{"formula": "Ba2 Ce1 O6 Re1", "sg": "No. 12", "xc": "r2SCAN+U", "number of electrons in occupied 5d states per Re atom": 4.5, "VBM-referenced center of mass of the occupied Re 5d partial DOS [eV]": -4.24, "number of electrons in occupied 2p states per O atom": 4.9, "VBM-referenced center of mass of the occupied O 2p partial DOS [eV]": -4.53}
{"formula": "La2 Mo1 O5", "sg": "No. 87", "xc": "r2SCAN+U", "number of electrons in occupied 2p states per O atom": 4.8, "VBM-referenced center of mass of the occupied O 2p partial DOS [eV]": -3.14}
{"formula": "Ba6RhPtAu2", "sg": "R3", "xc": "DFT-r2SCAN", "number of electrons in occupied 5p states per Ba atom": 6.0, "centre of gravity of the occupied Ba 5p states with respect to the Fermi energy [eV]": -14.05, "number of electrons in occupied 4d states per Rh atom": 9.1, "centre of gravity of the occupied Rh 4d states with respect to the Fermi energy [eV]": -1.56, "number of electrons in occupied 5d states per Pt atom": 9.5, "centre of gravity of the occupied Pt 5d states with respect to the Fermi energy [eV]": -2.71}
{"formula": "Am1 Ba2 Bi1 O6", "sg": "No. 12", "xc": "DFT-r2SCAN", "number of electrons in occupied 5p states per Ba atom": 5.9, "VBM-referenced center of mass of the occupied Ba 5p partial DOS [eV]": -11.83, "number of electrons in occupied 6s states per Bi atom": 1.7, "VBM-referenced center of mass of the occupied Bi 6s partial DOS [eV]": -8.51, "number of electrons in occupied 6p states per Bi atom": 1.3, "VBM-referenced center of mass of the occupied Bi 6p partial DOS [eV]": -4.39}
{"formula": "Al2 Sn1 Ta5", "sg": "No. 69", "xc": "DFT-r2SCAN", "number of electrons in occupied 5p states per Sn atom": 2.9, "centre of gravity of the occupied Sn 5p states with respect to the Fermi energy [eV]": -3.61}
{"formula": "Ca6Ga5Al", "sg": "Cmmm", "xc": "DFT-r2SCAN", "number of electrons in occupied 4s states per Ga atom": 1.6, "centre of gravity of the occupied Ga 4s states with respect to the Fermi energy [eV]": -5.86, "number of electrons in occupied 4p states per Ga atom": 2.7, "centre of gravity of the occupied Ga 4p states with respect to the Fermi energy [eV]": -1.48, "number of electrons in occupied 3p states per Al atom": 2.6, "centre of gravity of the occupied Al 3p states with respect to the Fermi energy [eV]": -1.54}
{"formula": "Zr6Zn5Sn", "sg": "Immm", "xc": "DFT-r2SCAN", "number of electrons in occupied 4d states per Zr atom": 3.5, "centre of gravity of the occupied Zr 4d states with respect to the Fermi energy [eV]": -1.65, "number of electrons in occupied 3d states per Zn atom": 9.9, "centre of gravity of the occupied Zn 3d states with respect to the Fermi energy [eV]": -7.22, "number of electrons in occupied 5s states per Sn atom": 1.4, "centre of gravity of the occupied Sn 5s states with respect to the Fermi energy [eV]": -8.20}
{"formula": "Cl5 In1 Na2", "sg": "No. 63", "xc": "r2SCAN+rVV10", "number of electrons in occupied 5s states per In atom": 0.8, "VBM-referenced center of mass of the occupied In 5s partial DOS [eV]": -5.92, "number of electrons in occupied 5p states per In atom": 1.4, "number of electrons in occupied 3p states per Cl atom": 5.6, "VBM-referenced center of mass of the occupied Cl 3p partial DOS [eV]": -1.24}
{"formula": "Al1 Ba1 In1 Pd2", "sg": "No. 129", "xc": "DFT-r2SCAN", "number of electrons in occupied 5p states per In atom": 2.1, "centre of gravity of the occupied In 5p states with respect to the Fermi energy [eV]": -2.74, "number of electrons in occupied 3p states per Al atom": 2.2, "centre of gravity of the occupied Al 3p states with respect to the Fermi energy [eV]": -2.47}
{"formula": "Ni1 Sc2 Se1", "sg": "No. 63", "xc": "DFT-r2SCAN", "number of electrons in occupied 3d states per Sc atom": 1.9, "centre of gravity of the occupied Sc 3d states with respect to the Fermi energy [eV]": -2.32, "number of electrons in occupied 3d states per Ni atom": 8.9, "centre of gravity of the occupied Ni 3d states with respect to the Fermi energy [eV]": -2.09, "number of electrons in occupied 4p states per Se atom": 4.8, "centre of gravity of the occupied Se 4p states with respect to the Fermi energy [eV]": -4.60}
{"formula": "As4 Co4 Hf1 Zr2", "sg": "No. 6", "xc": "DFT-r2SCAN", "number of electrons in occupied 4s states per As atom": 1.5, "centre of gravity of the occupied As 4s states with respect to the Fermi energy [eV]": -12.29, "number of electrons in occupied 4p states per As atom": 3.8, "centre of gravity of the occupied As 4p states with respect to the Fermi energy [eV]": -4.51}
{"formula": "Cu2 F8 Ti1", "sg": "No. 12", "xc": "r2SCAN+U+rVV10", "number of electrons in occupied 3d states per Cu atom": 9.1, "VBM-referenced center of mass of the occupied Cu 3d partial DOS [eV]": -2.29, "number of electrons in occupied 3d states per Ti atom": 1.7, "VBM-referenced center of mass of the occupied Ti 3d partial DOS [eV]": -3.94, "number of electrons in occupied 2p states per F atom": 5.6, "VBM-referenced center of mass of the occupied F 2p partial DOS [eV]": -2.66}
{"formula": "Bi1 Ge4 Ni2 Y4", "sg": "No. 12", "xc": "DFT-r2SCAN", "number of electrons in occupied 4d states per Y atom": 2.1, "centre of gravity of the occupied Y 4d states with respect to the Fermi energy [eV]": -2.56, "number of electrons in occupied 3d states per Ni atom": 8.9, "centre of gravity of the occupied Ni 3d states with respect to the Fermi energy [eV]": -1.99, "number of electrons in occupied 4s states per Ge atom": 1.4, "centre of gravity of the occupied Ge 4s states with respect to the Fermi energy [eV]": -8.92}
{"formula": "Cl2 F2 In1 K1", "sg": "No. 123", "xc": "DFT-r2SCAN", "number of electrons in occupied 3p states per K atom": 6.0, "VBM-referenced center of mass of the occupied K 3p partial DOS [eV]": -11.34, "number of electrons in occupied 5s states per In atom": 0.5, "VBM-referenced center of mass of the occupied In 5s partial DOS [eV]": -5.29, "number of electrons in occupied 5p states per In atom": 0.6, "VBM-referenced center of mass of the occupied In 5p partial DOS [eV]": -2.86}
{"formula": "Hf1 Mg1 Zr6", "sg": "No. 123", "xc": "DFT-r2SCAN", "number of electrons in occupied 5d states per Hf atom": 2.9, "centre of gravity of the occupied Hf 5d states with respect to the Fermi energy [eV]": -1.50, "number of electrons in occupied 4d states per Zr atom": 3.2, "centre of gravity of the occupied Zr 4d states with respect to the Fermi energy [eV]": -1.35}
{"formula": "Ba3Pd4Bi4", "sg": "Pmmm", "xc": "r2SCAN+rVV10", "number of electrons in occupied 6p states per Bi atom": 3.9, "centre of gravity of the occupied Bi 6p states with respect to the Fermi energy [eV]": -2.54}
{"formula": "Ag1 Cu2 F8 Na1", "sg": "No. 82", "xc": "r2SCAN+U", "number of electrons in occupied 4d states per Ag atom": 9.3, "VBM-referenced center of mass of the occupied Ag 4d partial DOS [eV]": -2.08, "number of electrons in occupied 3d states per Cu atom": 9.0, "VBM-referenced center of mass of the occupied Cu 3d partial DOS [eV]": -3.67, "number of electrons in occupied 2p states per F atom": 5.6, "VBM-referenced center of mass of the occupied F 2p partial DOS [eV]": -2.89}
{"formula": "In₂Se (diindium selenide)", "sg": "No. 58", "xc": "r2SCAN+rVV10", "number of electrons in occupied 5s states per In atom": 1.4, "centre of gravity of the occupied In 5s states with respect to the Fermi energy [eV]": -4.70, "number of electrons in occupied 5p states per In atom": 1.5, "number of electrons in occupied 4p states per Se atom": 4.5, "centre of gravity of the occupied Se 4p states with respect to the Fermi energy [eV]": -3.61}
{"formula": "Br6 Hf1 In1 Tl1", "sg": "No. 163", "xc": "r2SCAN+rVV10", "number of electrons in occupied 6s states per Tl atom": 2.0, "VBM-referenced center of mass of the occupied Tl 6s partial DOS [eV]": -4.03, "number of electrons in occupied 6p states per Tl atom": 0.8, "number of electrons in occupied 5s states per In atom": 1.9, "VBM-referenced center of mass of the occupied In 5s partial DOS [eV]": -2.06, "number of electrons in occupied 5p states per In atom": 0.8}
{"formula": "Zr3O3N2", "sg": "Cm", "xc": "DFT-r2SCAN", "number of electrons in occupied 4d states per Zr atom": 1.9, "VBM-referenced center of mass of the occupied Zr 4d partial DOS [eV]": -3.30, "number of electrons in occupied 2p states per O atom": 4.9, "VBM-referenced center of mass of the occupied O 2p partial DOS [eV]": -3.52, "number of electrons in occupied 2p states per N atom": 4.2, "VBM-referenced center of mass of the occupied N 2p partial DOS [eV]": -1.58}
{"formula": "Cs3Tl2NpSe6", "sg": "C2/m", "xc": "r2SCAN+rVV10", "number of electrons in occupied 5f states per Np atom": 3.9, "centre of gravity of the occupied Np 5f states with respect to the Fermi energy [eV]": -1.24, "number of electrons in occupied 4p states per Se atom": 4.7, "centre of gravity of the occupied Se 4p states with respect to the Fermi energy [eV]": -2.08}
{"formula": "C₂₆H₂₂N₄O₂", "sg": "No. 2", "xc": "r2SCAN+rVV10", "number of electrons in occupied 2p states per N atom": 3.4, "VBM-referenced center of mass of the occupied N 2p partial DOS [eV]": -4.27}
{"formula": "tetragonal NaNbO3", "sg": "P4/mbm", "xc": "DFT-r2SCAN", "number of electrons in occupied 4d states per Nb atom": 2.5, "VBM-referenced center of mass of the occupied Nb 4d partial DOS [eV]": -3.81, "number of electrons in occupied 2p states per O atom": 4.9, "VBM-referenced center of mass of the occupied O 2p partial DOS [eV]": -2.31}
{"formula": "Y₂(SeO₃)₃ (yttrium(III) selenite)", "sg": "No. 176", "xc": "DFT-r2SCAN", "number of electrons in occupied 4d states per Y atom": 1.2, "VBM-referenced center of mass of the occupied Y 4d partial DOS [eV]": -2.83, "number of electrons in occupied 4p states per Se atom": 2.1, "VBM-referenced center of mass of the occupied Se 4p partial DOS [eV]": -4.36, "number of electrons in occupied 2p states per O atom": 4.9, "VBM-referenced center of mass of the occupied O 2p partial DOS [eV]": -2.12}
{"formula": "La2Rh4AuAs3", "sg": "P-4m2", "xc": "DFT-r2SCAN", "number of electrons in occupied 5d states per La atom": 2.1, "centre of gravity of the occupied La 5d states with respect to the Fermi energy [eV]": -2.88, "number of electrons in occupied 4f states per La atom": 0.2, "centre of gravity of the occupied La 4f states with respect to the Fermi energy [eV]": -1.95, "number of electrons in occupied 4d states per Rh atom": 8.3, "centre of gravity of the occupied Rh 4d states with respect to the Fermi energy [eV]": -2.75}
{"formula": "Mg2Pt3Ge", "sg": "R-3m", "xc": "DFT-r2SCAN", "number of electrons in occupied 5d states per Pt atom": 9.2, "centre of gravity of the occupied Pt 5d states with respect to the Fermi energy [eV]": -3.84, "number of electrons in occupied 4s states per Ge atom": 1.5, "centre of gravity of the occupied Ge 4s states with respect to the Fermi energy [eV]": -10.02, "number of electrons in occupied 4p states per Ge atom": 3.1, "centre of gravity of the occupied Ge 4p states with respect to the Fermi energy [eV]": -4.93}
{"formula": "C₁₄H₁₀CdN₆Zn", "sg": "No. 66", "xc": "r2SCAN+rVV10", "number of electrons in occupied 4d states per Cd atom": 10, "VBM-referenced center of mass of the occupied Cd 4d partial DOS [eV]": -5.64, "number of electrons in occupied 3d states per Zn atom": 9.9, "VBM-referenced center of mass of the occupied Zn 3d partial DOS [eV]": -5.12, "number of electrons in occupied 2p states per C atom": 2.8, "VBM-referenced center of mass of the occupied C 2p partial DOS [eV]": -3.69}
{"formula": "Er1 Fe6 Ge6", "sg": "No. 191", "xc": "DFT-r2SCAN", "number of electrons in occupied 4p states per Ge atom": 3.0, "centre of gravity of the occupied Ge 4p states with respect to the Fermi energy [eV]": -4.10}
{"formula": "CdO", "sg": "P63/m", "xc": "DFT-r2SCAN", "number of electrons in occupied 4d states per Cd atom": 9.9, "VBM-referenced center of mass of the occupied Cd 4d partial DOS [eV]": -6.54, "number of electrons in occupied 2p states per O atom": 5.3, "VBM-referenced center of mass of the occupied O 2p partial DOS [eV]": -1.89}
{"formula": "C₁₃H₁₄FIN₂", "sg": "No. 2", "xc": "r2SCAN+rVV10", "number of electrons in occupied 5p states per I atom": 4.9, "VBM-referenced center of mass of the occupied I 5p partial DOS [eV]": -1.83, "number of electrons in occupied 2p states per F atom": 5.2, "VBM-referenced center of mass of the occupied F 2p partial DOS [eV]": -6.56}
{"formula": "TaNi2B2", "sg": "I4/mmm", "xc": "DFT-r2SCAN", "number of electrons in occupied 5d states per Ta atom": 3.9, "centre of gravity of the occupied Ta 5d states with respect to the Fermi energy [eV]": -3.76, "number of electrons in occupied 3d states per Ni atom": 8.7, "centre of gravity of the occupied Ni 3d states with respect to the Fermi energy [eV]": -2.94, "number of electrons in occupied 2p states per B atom": 2.8, "centre of gravity of the occupied B 2p states with respect to the Fermi energy [eV]": -4.81}
{"formula": "Co6 In1 Zr12", "sg": "No. 204", "xc": "DFT-r2SCAN", "number of electrons in occupied 5p states per In atom": 2.7, "centre of gravity of the occupied In 5p states with respect to the Fermi energy [eV]": -2.24}